Calculated properties

the aqueous conversion of [Y(NO3)(OH)(H2O)5]⁺ (distorted dodecahedral, singlet, ligand bound by 2 O) to [Y(NO3)(OH)(H2O)4]⁺ (pentagonal bipyramidal, singlet, ligand bound by 2 O), balanced by liquid water; ligand, in any protonation state: nitrate by r2SCAN-D4/SMD//B3LYP-D4 with no outer waters (remark: not checked against measurements) -> standard ΔG at 25 °C 4.8 kJ/mol
aqueous conversion of [Cu(C2H3O3)(H2O)] (T-shaped, singlet, ligand bound by 1 alcohol OH and 1 carboxyl O, protonated at coordinated alcohol O) to [Cu(C2H3O3)(H2O)2] (T-shaped, singlet, ligand bound by 1 carboxyl O, protonated at alcohol O), balanced by liquid water; ligand, in any protonation state: glycolate by ωB97M-V/SMD//B3LYP-D4 with 12 explicit outer waters and a learned potential's vibrations (remark: not checked against measurements; unsure by about 10 kJ/mol) -> standard ΔG at 25 °C 9.0 kJ/mol
aqueous conversion of [Ge(C6H4O2)2(OH)(H2O)]⁻ (octahedral, singlet, ligand bound by 4 phenolic O) to [Ge(C6H4O2)2(OH)]⁻ (trigonal bipyramidal, singlet, ligand bound by 4 phenolic O), balanced by liquid water; ligand, in any protonation state: catecholate by ωB97M-V/SMD//B3LYP-D4 with no outer waters (remark: not checked against measurements) -> standard ΔG at 25 °C -20.2 kJ/mol
aqueous conversion of [Mg(C6H6O7)(H2O)3] (octahedral, singlet, ligand bound by 1 alcohol OH and 2 carboxyl O, protonated at carboxyl O and coordinated alcohol O) to [Mg(C6H6O7)(H2O)5] (octahedral, singlet, ligand bound by 1 carboxyl O, protonated at alcohol O and carboxyl O), balanced by liquid water; ligand, in any protonation state: citrate by ωB97M-V/SMD//B3LYP-D4 with 12 explicit outer waters and a learned potential's vibrations (remark: not checked against measurements; unsure by about 10 kJ/mol) -> standard ΔG at 25 °C 2.0 kJ/mol
aqueous conversion of [Ca(C2HO4)(H2O)6]⁺ (dodecahedral, singlet, ligand bound by 2 carboxyl O, protonated at carboxyl O) to [Ca(C2HO4)(H2O)5]⁺ (pentagonal bipyramidal, singlet, ligand bound by 2 carboxyl O, protonated at carboxyl O), balanced by liquid water; ligand, in any protonation state: oxalate by LC-ωPBE-D3(BJ)/SMD//B3LYP-D4 with no outer waters (remark: not checked against measurements) -> standard ΔG at 25 °C -5.8 kJ/mol
aqueous conversion of [V(C5H7O2)(H2O)4]²⁺ (octahedral, triplet, ligand bound by 2 carbonyl O) to [V(C5H7O2)(H2O)5]²⁺ (capped octahedral, triplet, ligand bound by 2 carbonyl O), balanced by liquid water; ligand, in any protonation state: acetylacetonate by PBE0-D3(BJ)/SMD//B3LYP-D4 with no outer waters (remark: not checked against measurements) -> standard ΔG at 25 °C 39.3 kJ/mol
the aqueous conversion of [WO2(C7H4O3)(OH)(H2O)]⁻ (distorted octahedral, singlet, ligand bound by 1 carboxyl O and 1 phenolic O) to [WO2(C7H4O3)(OH)]⁻ (trigonal bipyramidal, singlet, ligand bound by 1 carboxyl O and 1 phenolic O), balanced by liquid water; ligand, in any protonation state: salicylate by PBE0-D3(BJ)/SMD//B3LYP-D4 with no outer waters (remark: not checked against measurements) -> standard ΔG at 25 °C -3.6 kJ/mol
aqueous conversion of [Ta(HPO4)(H2PO4)(OH)3]⁻ (distorted octahedral, singlet, ligand bound by 3 phosphoryl O, protonated at phosphoryl O ×3) to [Ta(H2PO4)2(OH)4]⁻ (octahedral, singlet, ligand bound by 2 phosphoryl O, protonated at phosphoryl O ×4), balanced by liquid water; ligand, in any protonation state: phosphate by PBE0-D3(BJ)/SMD//B3LYP-D4 with no outer waters (remark: not checked against measurements) -> standard ΔG at 25 °C 12.9 kJ/mol
the aqueous conversion of [Co(C2H7NO)2(H2O)2]³⁺ (octahedral, singlet, ligand bound by 2 alcohol OH and 2 amine N, protonated at coordinated alcohol O ×2) to [Co(C2H7NO)2(H2O)3]³⁺ (octahedral, singlet, ligand bound by 1 alcohol OH and 2 amine N, protonated at alcohol O and coordinated alcohol O), balanced by liquid water; ligand, in any protonation state: ethanolamine by ωB97M-V/SMD//B3LYP-D4 with 12 explicit outer waters and a learned potential's vibrations (remark: not checked against measurements; unsure by about 10 kJ/mol) -> standard ΔG at 25 °C 46.0 kJ/mol
the aqueous conversion of [Ni(H2O2)(O2)(H2O)4]⁺ (octahedral, quartet, ligand bound by 1 O and 1 OH, protonated at O and coordinated O) to [Ni(H2O2)(O2)(H2O)3]⁺ (octahedral, doublet, ligand bound by 2 O and 1 OH, protonated at O and coordinated O), balanced by liquid water; ligand, in any protonation state: peroxide by PBE0-D3(BJ)/SMD//B3LYP-D4 with no outer waters (remark: not checked against measurements; a ligand is largely a radical, so the oxidation state is only formal) -> standard ΔG at 25 °C 68.5 kJ/mol
the aqueous conversion of [WO(C7H4O3)(OH)2(H2O)] (distorted octahedral, singlet, ligand bound by 1 carboxyl O and 1 phenolic O) to [WO2(C7H5O3)(OH)(H2O)] (octahedral, singlet, ligand bound by 1 carboxyl O and 1 phenolic O, protonated at carboxyl O), balanced by liquid water; ligand, in any protonation state: salicylate by LC-ωPBE-D3(BJ)/SMD//B3LYP-D4 with no outer waters (remark: not checked against measurements) -> standard ΔG at 25 °C -4.7 kJ/mol
aqueous conversion of [Hf(C3H2O4)2(OH)(H2O)2]⁻ (pentagonal bipyramidal, singlet, ligand bound by 4 carboxyl O) to [Hf(C3H2O4)2(OH)(H2O)]⁻ (octahedral, singlet, ligand bound by 4 carboxyl O), balanced by liquid water; ligand, in any protonation state: malonate by ωB97M-V/SMD//B3LYP-D4 with 12 explicit outer waters and a learned potential's vibrations (remark: not checked against measurements; unsure by about 10 kJ/mol) -> standard ΔG at 25 °C 13.0 kJ/mol
aqueous conversion of [Ba(C2O4)(OH)(H2O)6]⁻ (dodecahedral, singlet, ligand bound by 1 carboxyl O) to [Ba(C2O4)(OH)(H2O)7]⁻ (capped square antiprismatic, singlet, ligand bound by 1 carboxyl O), balanced by liquid water; ligand, in any protonation state: oxalate by ωB97M-V/SMD//B3LYP-D4 with 12 explicit outer waters and a learned potential's vibrations (remark: not checked against measurements; unsure by about 10 kJ/mol) -> standard ΔG at 25 °C 4.0 kJ/mol
the aqueous conversion of [TaO(HPO4)(OH)3(H2O)]²⁻ (distorted octahedral, singlet, ligand bound by 1 phosphoryl O, protonated at phosphoryl O) to [TaO(HPO4)(OH)3]²⁻ (octahedral, singlet, ligand bound by 2 phosphoryl O, protonated at phosphoryl O), balanced by liquid water; ligand, in any protonation state: phosphate by PBE0-D3(BJ)/SMD//B3LYP-D4 with no outer waters (remark: not checked against measurements) -> standard ΔG at 25 °C 10.0 kJ/mol
aqueous conversion of [Zr(C9H6NO)(OH)(H2O)4]²⁺ (distorted pentagonal bipyramidal, singlet, ligand bound by 1 phenolic O and 1 ring N) to [Zr(C9H7NO)(OH)2(H2O)3]²⁺ (octahedral, singlet, ligand bound by 1 phenolic O, protonated at ring N), balanced by liquid water; ligand, in any protonation state: 8-hydroxyquinolinate by PBE0-D3(BJ)/SMD//B3LYP-D4 with no outer waters (remark: not checked against measurements) -> standard ΔG at 25 °C -6.8 kJ/mol
aqueous conversion of [Cu(NH3)2(H2O)4]³⁺ (octahedral, triplet) to [Cu(NH3)2(H2O)4]³⁺ (octahedral, singlet) by PBE0-D3(BJ)/SMD//B3LYP-D4 with no outer waters (remark: not checked against measurements) -> standard ΔG at 25 °C 15.2 kJ/mol